DFT results

According to r2SCAN meta-GGA, Ta5Cr4Fe (P4/mmm) has a K0 of 210 GPa.